{"compound": "hydroxylated monoclinic HfO₂ (1̄11) facet with 2.3 terminal OH and 2.3 μ-OH groups per nm²", "system": "surface Hf atom (bonded to 7 O; 1.8 Å below the adsorbate-free surface's top heavy atom) beside intact adsorbed Hf(OMe)4, coverage 0.76 × 10¹⁴ cm⁻²", "method": "r²SCAN on r²SCAN+rVV10 geometries", "remark": "a bond of the surface opens", "Bader charge of Hf (ground state) [e]": 2.66, "Bader charge of Hf (with the core hole, counting its charge) [e]": 2.82}
{"compound": "monoclinic HfO2(001) between TaN(001) electrodes", "system": "Hf atom (bonded to 6 O at 2.02 to 2.64 Å and 1 N at 2.23 Å; 2.5 Å into the monoclinic HfO2(001) from the electrode's outer plane) in a stack", "method": "r2SCAN", "remark": "one small model of the interface; the stack has a lower, rebuilt form", "Bader charge of Hf (ground state) [e]": 2.65, "gain of electrons on the atom with a core hole (in the bands within about 1 eV of the Fermi level)": 0.58}
{"compound": "amorphous Al₂O₃ with 7.2 OH groups/nm²", "system": "Hf atom (bonded to 4 O, and to 3 O of the surface) of intact adsorbed Hf(OMe)4, coverage 0.90 × 10¹⁴ cm⁻²", "method": "r²SCAN on r²SCAN+rVV10 geometries", "remark": "one small patch, and a learned potential made the glass; the surface is metastable, as it has a lower form; partly dissociated, with a bond stretched by over 18%; a bond of the surface opens", "Bader charge of Hf (ground state) [e]": 2.65, "Bader charge of Hf (with the core hole, counting its charge) [e]": 2.76, "adsorbate's gain of Bader electrons with the core hole (which overstates the charge transfer)": 0.32}
{"compound": "metal-insulator-metal stack (amorphous HfO₂, TiN(001) electrodes)", "system": "Hf atom (bonded to 7 O at 2.07 to 2.38 Å and 1 N at 2.61 Å; 2.7 Å into the amorphous HfO2 from the electrode's outer plane) in a stack", "method": "r2SCAN", "remark": "one small model of the interface; the stack has a lower, rebuilt form", "Bader charge of Hf (ground state) [e]": 2.67, "gain of electrons on the atom with a core hole (in the bands within about 1 eV of the Fermi level)": 0.42}
{"compound": "single Hf adatom on freestanding graphene with a four-atom hole (one C and its three neighbours) passivated by one H per rim atom (6 rim atoms)", "system": "where the adatom comes to rest", "method": "r²SCAN+rVV10", "Bader charge of Hf [e]": 1.44, "Hirshfeld moment of Hf [μB]": 1.31, "net spin moment [μB]": 2, "shortest Hf-H distance [Å]": 2.22, "shortest Hf-C distance [Å]": 2.24}
{"compound": "tetragonal hafnium(IV) silicate", "space_group": "I4₁/amd", "system": "Va_O-Va_Si pair, charge -2, atom: Hf with 8 O at 1.99 to 2.69 Å, 2.6 Å from the defect", "method": "r2SCAN", "Bader charge of Hf (ground state) [e]": 2.69, "change in the Bader charge of Hf (from the perfect crystal) [e]": -0.05}
{"compound": "β-Si₃N₄ (0001) with surface densities of 6.0 nm⁻² for NH₂ and 6.0 nm⁻² for NH", "system": "Hf atom (in Br3Hf; bonded to 3 Br, and to 4 N of the surface) of the adsorbed product of the step N-H* + HfBr4 → N-HfBr3* + HBr, coverage 0.67 × 10¹⁴ cm⁻²", "method": "r²SCAN on r²SCAN+rVV10 geometries", "remark": "the product may have lower forms; less sure, as electrons probably drifted into a level that the hole pulls down", "Bader charge of Hf (with the core hole, counting its charge) [e]": 2.32, "adsorbate's gain of Bader electrons with the core hole (which overstates the charge transfer)": 0.55}
{"compound": "clean Si(100)-p(2×2) with buckled dimers", "system": "Hf atom (bonded to 4 I, and to 2 Si of the surface) of intact adsorbed HfI4, coverage 0.85 × 10¹⁴ cm⁻²", "method": "r²SCAN on r²SCAN+rVV10 geometries", "remark": "less sure, as electrons probably drifted into a level that the hole pulls down", "Bader charge of Hf (with the core hole, counting its charge) [e]": 1.36, "adsorbate's gain of Bader electrons with the core hole (which overstates the charge transfer)": 0.80}
{"compound": "α-quartz silicon(IV) oxide", "system": "As_Si-Hf_Si pair, charge +1, atom: Hf with 4 O at 1.90 to 1.99 Å, part of the defect", "method": "r2SCAN", "Bader charge of Hf (ground state) [e]": 2.59}
{"compound": "orthorhombic Hf₀.₅Zr₀.₅O₂ thin film between (111)-oriented TiN electrodes, with 5.6 additional oxygen atoms per square nanometer", "system": "Hf atom (bonded to 6 O at 2.07 to 2.48 Å and 1 C at 2.12 Å; bonded to the added C; 2.8 Å into the orthorhombic Hf0.5Zr0.5O2 from the electrode's outer plane that the polarization points towards) at C on O's site (1.4 Å outside the electrode's outer plane that the polarization points towards) in a stack", "method": "r2SCAN", "remark": "one small model of the interface; the oxide has a head-to-head domain wall", "Bader charge of Hf (ground state) [e]": 2.52, "gain of electrons on the atom with a core hole (in the bands within about 1 eV of the Fermi level)": 0.45}
{"compound": "monoclinic ordered Hf₀.₅Zr₀.₅O₂", "space_group": "Pc", "system": "Si_Hf-Va_O pair, polar orthorhombic phase, Hf and Zr in alternate (001) planes, charge -2, on the O site with 2 Hf at 2.04 to 2.13 Å and 1 Zr at 2.17 Å, atom: Hf with 6 O at 2.05 to 2.42 Å and 1 Si at 2.89 Å, 2.1 Å from the defect", "method": "r2SCAN", "Bader charge of Hf (ground state) [e]": 2.47, "change in the Bader charge of Hf (from the perfect crystal) [e]": -0.19}
{"compound": "TiN(100) (clean surface)", "system": "Hf atom (bonded to 3 N and 5 C, and to N of the surface) of intact adsorbed HfCp(NMe2)3, coverage 0.86 × 10¹⁴ cm⁻²", "method": "r²SCAN on r²SCAN+rVV10 geometries", "Bader charge of Hf (ground state) [e]": 2.25, "Bader charge of Hf (with the core hole, counting its charge) [e]": 1.92, "adsorbate's gain of Bader electrons with the core hole (which overstates the charge transfer)": 1.13}